Compound; Symmetry; Case; Method; Remark; Work function [eV]
ScAl₂Si₂(0001) surface; P3̄m1; 18.5 Å slab; DFT (PBEsol); -; 4.16
YTaGe(100) surface; P4/nmm; 10.0 Å slab; vdW-DF3-opt1; -; 3.87
RuIr₃(111) surface; Pm3̄m; 6.6 Å slab; TM; -; 5.24
RuIrCu; -; (101) slab, ≈10 Å thick, Cu → Rh substitution at the outermost Cu sites; hybrid DFT (HSE06); -; 4.77
Sc4TiIn5; P4/mmm; (110) surface, 4.4 Å film; DFT (r2SCAN); -; 3.71
Hf₃Te₂; I4/mmm; two-dimensional structure, layer number N = 1; HISS; -; 4.08
Pd₆AuZn₂; -; (010) slab, approximately 11 Å in thickness, {001}-oriented with respect to the parent tetragonal axes; BLYP; -; 4.61
Rh₅Zn; -; (101) slab, film thickness ~10 Å, {331}-oriented with respect to the parent cubic axes, Ir in place of the outermost Rh; hybrid DFT (HSE06); -; 4.97
Ca3Mg4; I4/mmm; (110) surface, 7.9 Å film; DFT (PBEsol); -; 3.22
SrMgZn; -; (001) slab, ~8 Å thick, indexed on the ordered crystal's axes, outermost Sr replaced by Ca; hybrid DFT (HSE06); doubtful; 2.52
WMoGe₄(110) surface; P4/mmm; 4.7 Å slab; hybrid DFT (HSE06); -; 4.65
Nb2CSb; R-3m; (11-20) surface, 6.5 Å film; HSE12s; -; 4.06
MnGa₁₂(001) surface; Im3̄; 3.7 Å slab; DFT (PBEsol); -; 4.20
Rb₃Bi; -; (110) slab, ≈10 Å thick, Rb → Na substitution at the outermost Rb sites; DFT (r2SCAN); doubtful; 3.08
MgLaCu₂(101̄0) surface; P6₃/mmc; 4.0 Å slab; TASK; -; 2.27
Mg₅Pd₄Ni(101) surface; P4/mmm; 11.8 Å slab; hybrid DFT (HSE06); doubtful; 3.70
α-NiS; P63/mmc; (10-10) surface, 8.8 Å film; DFT (LDA); -; 5.38
CaSc₄Pd₅; -; (110) slab, ~9 Å thick, indexed on the ordered crystal's axes, outermost Ca replaced by La; optB88-vdW; -; 3.45
HfTaTi₂Se₈; C2/m; two-dimensional structure, 2L; rev-vdW-DF2; -; 5.26
NiAgCu₂Al₆(112̄0) surface; P3m1; 6.2 Å slab; DFT (r2SCAN); -; 4.63
ZrCd(101) surface; P4/nmm; 8.7 Å slab; HISS; -; 3.63
Mg2RuIn; P63/mmc; (0001) surface, 4.2 Å film; hybrid DFT (HSE06); -; 3.35
MgNi₂Si₂(100) surface; I4/mmm; 7.6 Å slab; HSE12s; -; 4.63
RhIn₂(110) surface; Fm3̄m; 11.1 Å slab; DFT (r2SCAN); -; 4.29